DFT results

Q: What does ωB97M(2)//PBE0-D3(BJ) give for the gas-phase reaction SiH3(NEt2) + H2O → SiH2(NEt2)(OH) + H2 (remark: not checked against measurements; the barrier from the reactants' complex may be much higher)?
A: The activation enthalpy at 298 K (one step, from separated reactants) is 128.6 kJ/mol.